Computed values

At the PET-OMat-S (machine-learned potential) level, LiLaPbP2 [Pmmm] (-1.5% biaxial strain in the (001) plane) shows an E_strain of 4.333 meV/atom and an average in-plane stress (σxx + σyy)/2 (tensile > 0) of -2.134 GPa.

At the optB88-vdW level, SiO2 [P6222] (+1% uniaxial strain along [11-20]) shows a theoretical VBM–CBM gap of 6.2 eV. In experiments on unstrained SiO2 (quartz, P3121), the band gap is 9.0 eV (approximate).

At the PBE level, tetragonal PbCo2ZrO6 [P4/mmm] (cell parameters taken from BaCo2ZrO6) (remark: doubtful) shows a net magnetization of 0.0 μB per atom.

According to PBEsol+SOC, cubic trilithium bismuthide [Fm-3m] (remark: without LO-TO splitting) has an ω_max(Γ) of 318 cm⁻¹.

At the PBE level, rhombohedral MgGeN2 (magnesium germanium nitride) [R-3m] shows an electron effective mass m* of 0.39 mₑ.

According to PBEsol, orthorhombic CuFeF4 [Cmmm] has a volume per atom of 12 Å^3/atom.

At the PET-OMat-S (machine-learned potential) level, tetragonal ordered Sn0.25Si0.25Ge0.5 [P-4m2] shows a volume per atom of 26 Å^3/atom.

According to PBEsol, monoclinic ordered Ge0.4375Si0.5625 [Pm] has a theoretical VBM–CBM gap of 0.4 eV.

According to PBEsol, tetragonal Ti3Ta2Co4Cu [P4mm] has a theoretical VBM–CBM gap of 0.0 eV.

According to SevenNet-l3i5 (machine-learned potential), monoclinic Zr2Nb2WRe [C2/m] has a softest optical mode frequency at q = 0 (negative if unstable) of 80.57 cm⁻¹.

According to PBEsol, cubic Pb2FeI6 [Fm-3m] (remark: doubtful) has an electronic density of states near the Fermi level (within about 0.2 eV) of 0.295 states/eV per atom.

According to LDA, tetragonal ordered Ge0.8Sn0.2 [I-4m2] has a ΔEf of 0.0 eV atom⁻¹.

At the MACE-MPA-0 (machine-learned potential) level, trigonal Cu3In5Al [P3m1] shows a volume per atom of 21 Å^3/atom.

At the LDA level, hexagonal VReS4 [P-6m2] (+3% biaxial strain parallel to (0001)) shows an electronic density of states near the Fermi level (within about 0.2 eV) of 0.860 states/eV per atom.

At the PBEsol level, KNiPS4 [P42/mnm] (+2% biaxial strain in the (001) plane) shows an E_strain of 3.529 meV/atom and an average in-plane stress (σxx + σyy)/2 (tensile > 0) of 1.148 GPa.

According to revTPSS, triclinic ordered Sn0.75Ge0.75Si1.5N4 [P1] (-0.75% biaxial strain parallel to (010)) has a theoretical direct band gap of 2.811 eV.

At the HSE06 level, hexagonal TiGe [P6_3mc] (cell parameters taken from SnGe) shows a theoretical direct band gap of 1.212 eV.

At the PBE level, tetragonal ordered Hf0.5Zr0.5O2 [P-4m2] (uniaxial [110] strain of +2%) shows an average Poisson strain of -0.366 %.

According to EAM (force field), cubic TiMoCo4 [F-43m] (uniaxial [111] strain of +0.5%) has an E_strain of 0.212 meV/atom and a stress along the uniaxial loading direction (positive for tension) of 1.043 GPa.

According to r2SCAN, gamma-pentaniobium trisilicide (pressure: 8 GPa) has an electronic density of states near the Fermi level (within about 0.4 eV) of 0.621 states/eV per atom.

According to LDA, tetragonal tungsten silicide [I4/mmm] has an energy relative to the P6222 phase of -67.07 meV/atom.

At the MACE-MPA-0 (machine-learned potential) level, cubic CdSnGa4O8 [F-43m] shows a Hill-averaged shear modulus GH of 20.41 GPa, a Young's modulus E in the Hill approximation of 58.10 GPa, a c11 of 155.3 GPa, a c12 of 111.5 GPa, a c44 of 19.45 GPa and a Poisson's ratio (Voigt–Reuss–Hill average) of 0.423.

According to PBE+D3(BJ), NaSbTe2 [P4/mmm] has a volume per atom of 29 Å^3/atom.

According to r2SCAN, a 2D sheet of Hf2SnS3Se3 (biaxial in-plane strain ε = -3%) has a conduction band minimum below the vacuum level of 5.3 eV.

At the PBEsol level, orthorhombic ordered Mn3Ga0.5Al0.5 [Cmmm] (+2.4% biaxial strain parallel to (001)) (remark: doubtful) shows an E_strain of 12.21 meV/atom.

According to GLLB-SC, tetragonal BaPbSn2O6 [P4/mmm] has an electron effective mass m* of 0.29 mₑ.

According to r2SCAN, cubic palladium diselenide (+1.5% equibiaxial strain in (110), other strain components zero) has a nearest-neighbor distance averaged over all atoms of 2.475 Å, a d_min(Pd–first shell) of 2.630 Å and a longest Pd–X distance (X = first-shell neighbor) of 2.661 Å.

At the SevenNet-0 (machine-learned potential) level, tetragonal AlTaO4 (aluminum orthotantalate) [P-4m2] shows a softest optical mode frequency at q = 0 (negative if unstable) of -86.84 cm⁻¹.

According to MACE-MPA-0 (machine-learned potential), FeCoSi4 [R-3m] (-2.4% biaxial strain in the (0001) plane) has a volume per atom of 13 Å^3/atom.

According to PBE, zinc-blende GaSb [F-43m] (+2% uniaxial strain along [001]) has a volume per atom of 30 Å^3/atom.

At the LDA level, tetragonal ordered Ba0.5Sr0.25Ca0.25TiO3 [I4/mmm] (+2% equibiaxial strain in (110), other strain components zero) shows a nearest-neighbor distance averaged over all atoms of 2.112 Å, a d_min(Ti–first shell) of 1.924 Å and a longest Ti–X distance (X = first-shell neighbor) of 2.031 Å.

At the LDA level, Mg4SeTe3 [Pmm2] shows a volume per atom of 31 Å^3/atom.